First-principles data

DFT-HSE06 predicts that the Mg-Nb pair (Mg_Ti–Nb_Ti) in rutile TiO2 (remark: sensitive to the host's soft mode) has an association energy (E_F = E_v + E_g/2, energy released on pairing) of 0.05 eV, an association energy (Fermi level at the host's own trapped electron's level, energy released on pairing) of -0.07 eV and an association energy (neutral pair from neutral constituents, energy released on pairing) of 2.66 eV. r²SCAN+rVV10 with HSE06 band edges predicts that Nb substituting for Mo in hexagonal ordered W0.5Mo0.5S2 (P-6m2, no. 187) (in the growth that favours it most) has a midgap formation energy of -0.30 eV. DFT-r2SCAN predicts that a dilute Cu solute in Ta3AlC2 (P63/mmc) (remark: it replaces Al) has a ΔH_soln (at solute saturation) of 1.04 eV and a misfit volume ΔV of -0.4 Å³ per solute atom. DFT-r2SCAN predicts that the (11-23) surface of huntite-type YGa3(BO3)4 (R32) (ending in O (out of BO) over half a plane of B, Y, half a plane of O, O, O, half a plane of Ga, BO, 2 O, half a plane of O and Ga and, on the other side, ending in half a plane of O over half a plane of Ga, B, 2 O, half a plane of O, O, half a plane of B, Ga, 2 O, 2 O, B (out of BO) and 2 Ga) has a surface energy γ̄ (mean of top and bottom surfaces) of 1.08 J m⁻², an energy of occupied surface states above the valence band maximum of 0.75 eV, a depth of empty surface states below the conduction band minimum of 1.42 eV and an average tensile surface stress (τ_11 + τ_22)/2 of 1.5 N/m. DFT-r2SCAN predicts that the (101) surface of BaMgSi (Pnma) (ending in Ba over BaSi) has an energy of occupied surface states above the valence band maximum of 0.13 eV and a scalar surface stress ½ Tr f (positive if tensile) of 0.7 N/m. DFT-r2SCAN predicts that a hexagonal Cs2S2O6(10-10) slab (P6_3mc, no. 186) (terminated by a half-occupied layer of Cs over O) has an outward displacement of the outermost Cs atoms relative to the slab centre of -0.29 Å. DFT-r2SCAN gives a triclinic KLi3PbO4(114) slab (P-1, no. 2) (terminated by KLi3PbO4 over KLi3PbO4) a theoretical electronic band gap of the surface of 0.17 eV. DFT-r2SCAN predicts that an orthorhombic Ba2IrPtIn4(001) slab (Amm2, no. 38) (terminated by Ba over 2 In and Ir) has a vacuum work function of 2.16 eV. DFT-r2SCAN predicts that the (101) surface of CaIr2Ge2 (I4/mmm) (ending in Ge over Ir) has an outward displacement of the outermost Ge atoms relative to the slab centre of 0.29 Å. DFT-r2SCAN predicts that a monoclinic CaAgGe2O6(010) slab (C2/c, no. 15) (terminated by 2 O over Ag) has a surface energy σ of 0.77 J m⁻². r²SCAN with HSE06 band edges predicts that an O vacancy in monoclinic Ca2Bi2O5 (P2_1/c, no. 14) (site 4e at 0.31 0.68 0.94) (remark: further charges may be stable; By its imaginary polar vibration the perfect crystal would distort at 0 K, and these numbers are for the undistorted form) has a (+2/0) defect level above the top of the valence band of 1.89 eV and a (+2/0) defect level below the bottom of the conduction band of 1.00 eV. DFT-r2SCAN predicts that the (100) surface of FeCo2Ge2 (Pmma) (ending in Co (out of FeCo) over CoGe2) has a vacuum work function of 4.27 eV. DFT-r2SCAN predicts that Si on Hf's site next to Sr on Hf's site in HfZrO4 (Pc) (an ordered alloy) (remark: the host may rearrange around Si_Hf–Sr_Hf(0)) has an association energy (Si_Hf^{0} + Sr_Hf^{0} -> (Si_Hf–Sr_Hf)^{0}, energy released on pairing) of 1.72 eV. PBE0 gives Hf on Al's site next to interstitial H in alpha-Al2O3 (R-3c) an association energy (Hf_Al^{+1} + H_i^{+1} -> (Hf_Al–H_i)^{+2}, energy released on pairing) of -0.27 eV, an association energy (Hf_Al^{+1} + H_i^{-1} -> (Hf_Al–H_i)^{0}, energy released on pairing) of 2.15 eV, an association energy (Hf_Al^{0} + H_i^{-1} -> (Hf_Al–H_i)^{-1}, energy released on pairing) of 1.38 eV and an association energy (Hf_Al^{-1} + H_i^{-1} -> (Hf_Al–H_i)^{-2}, energy released on pairing) of 0.87 eV. DFT-r2SCAN gives a random alloy of LuxBi1−xVO4 (x = 0.625) (I4_1/amd, no. 141) an average first-neighbour Lu–O interatomic distance of 2.34 Å and an average first-neighbour Bi–O interatomic distance of 2.42 Å. r²SCAN with HSE06 band edges gives F substituting for O in rhombohedral BaAl2O(BO3)2 (R32, no. 155) (site 3b at 0 0 0.5) a (+1/-1) defect level above the top of the valence band of 5.45 eV and a (+1/-1) defect level below the bottom of the conduction band of 0.94 eV. DFT-r2SCAN gives Mg on Si's site next to interstitial O in β-Si3N4 (P63/m) (remark: Mg_Si–O_i(0) can rearrange into a lower defect; Mg_Si–O_i can rearrange into a lower defect) an acceptor ionization energy (0/-1) of 0.40 eV. DFT-HSE06 gives rhombohedral SrBi2Te4 (R-3m, no. 166) a theoretical monolayer energy gap of 1.71 eV. DFT-r2SCAN predicts that a dilute Sc solute in TmCuGe (P63/mmc) (remark: it replaces Tm; with a chemical potential of -1.49 eV for the replaced atom) has an enthalpy of dissolution of the solute from its elemental form of -1.09 eV. r²SCAN+rVV10 gives an orthorhombic MoO3(010) slab (Cmcm, no. 63) (terminated by O over Mo) an energy per unit area to cleave the crystal of 24.6 meV/Å^2 and a scalar surface stress ½ Tr f (positive if tensile) of 0.4 N/m. DFT-r2SCAN predicts that a hexagonal Zr5AgSn3(0001) slab (P6_3/mcm, no. 193) (terminated by ZrAg (out of Zr2Ag) over Zr3Sn3 and, on the other side, terminated by Zr (out of Zr2Ag) over Zr3Sn3) has a surface energy γ̄ (mean of top and bottom surfaces) of 1.55 J m⁻² and an average tensile surface stress (τ_11 + τ_22)/2 of 1.4 N/m. DFT-r2SCAN predicts that a hexagonal NaNbS2(10-14) slab (P6_3/mmc, no. 194) (terminated by S over S and Na2Nb2) has an outward displacement of the outermost S atoms relative to the slab centre of 0.11 Å. r²SCAN+rVV10 gives a tetragonal AgTe2Se(112) slab (I4mm, no. 107) (terminated by TeSe over AgTe and, on the other side, terminated by AgTe over TeSe) a surface energy γ̄ (mean of top and bottom surfaces) of 0.41 J m⁻² and an average tensile surface stress (τ_11 + τ_22)/2 of 0.4 N/m. DFT-r2SCAN predicts that a dilute Cu solute in monoclinic Ti5MoN6 (C2/m, no. 12) (remark: it replaces Ti; with a chemical potential of -2.8 eV for the replaced atom) has an enthalpy of dissolution of the solute from its elemental form of 1.40 eV. DFT-HSE06 predicts that the (100) surface of Ba(NH3)(BH4)2 (Pnma) (ending in 2 H (out of H2B) over B (out of H2B) and H, from the bulk band edges) has an E_vac − E_VBM of 8.41 eV. DFT-r2SCAN predicts that an orthorhombic YMnGe(101) slab (Pnma, no. 62) (terminated by YGe over Y) has a scalar surface stress ½ Tr f (positive if tensile) of 1.1 N/m. r²SCAN+rVV10 predicts that a monoclinic SnSiS3(010) slab (P2_1/c, no. 14) (terminated by S over Sn) has a surface energy σ of 0.28 J m⁻². r²SCAN+rVV10 predicts that an orthorhombic YAsTe(101) slab (Pnma, no. 62) (terminated by YTe over Te) has a scalar surface stress ½ Tr f (positive if tensile) of 0.7 N/m. DFT-HSE06 predicts that a Ga-on-Ge antisite defect in monoclinic BaGa2Ge2O8 (P2_1/c, no. 14) (site 4e at 0.06 0.08 0.74) (remark: further charges may be stable) has an acceptor ionization energy (0/-1) of 1.41 eV and a (0/-1) defect level below the bottom of the conduction band of 3.92 eV. DFT-r2SCAN gives a cubic TmNiBi(100) slab (F-43m, no. 216) (terminated by a half-occupied layer of Ni over TmBi, from the bulk band edges) (remark: 4f levels left out) an E_vac − E_CBM of 3.35 eV. DFT-r2SCAN gives the (001) surface of Li2O2 (C2/m) (ending in Li over O, from the bulk band edges) an E_vac − E_CBM of 1.14 eV. DFT-HSE06 gives an orthorhombic Sr3GaP3(100) slab (Cmce, no. 64) (terminated by 2 Sr over 2 P, from the bulk band edges) an E_vac − E_CBM of 2.26 eV.